DFT results

At the r²SCAN level, the Mössbauer hyperfine parameters of 197Au in Co2AuS4 (Fd-3m) shows a quadrupole splitting (Au) of 0.00 mm/s. At the r²SCAN level, the Mössbauer hyperfine parameters of 197Au in half-Heusler ErAuPb shows a quadrupole splitting (Au) of 0.00 mm/s. According to r²SCAN, the Mössbauer hyperfine parameters of 197Au in L21 DyAu2In has a quadrupole splitting (Au) of 0.00 mm/s. According to r²SCAN, the Mössbauer hyperfine parameters of 197Au in Y2AgAu (Fm-3m) has a quadrupole splitting (Au) of 0.00 mm/s.